DFT results

[PBE] InGaSSe, sheet, +0.5% biaxial strain in its plane (remark: doubtful): VBM depth below vacuum = 6.10 eV
[PBEsol] tetragonal Al2NP [P-4m2, #115], +2.4% biaxial strain in (110), no Poisson relaxation: E(ε) − E(0) = 13.65 meV/atom, mean in-plane stress (negative in compression) = 6.083 GPa
[r2SCAN] monoclinic ordered Lu2In2Al0.5Ga0.5N5 [Pm, #6] (remark: doubtful): hole effective mass m_h* harmonically averaged over directions = 0.732 mₑ
[MACE-MPA-0 (machine-learned potential)] trigonal Hf2ZrC2N [P-3m1, #164] (remark: without LO-TO splitting): top zone-centre optical mode = 579 cm⁻¹
[PBE] hexagonal Zn2AsI [P-6m2, #187], pressurized to 0.5 GPa: cell volume per atom = 23.0 A^3/atom
[PBEsol] hexagonal CaCu5 [P6/mmm, #191], +0.5% biaxial strain parallel to (0001): average DOS within approximately ±0.2 eV of the Fermi level = 0.430 states/eV per atom, mean in-plane stress (negative in compression) = 0.652 GPa
[PBEsol] LiCrRu2 [Fm-3m]: cell volume per atom = 12.0 A^3/atom
[r2SCAN] monoclinic IrCS4 [P2_1/c, #14]: average DOS within approximately ±0.4 eV of the Fermi level = 0.121 states/eV per atom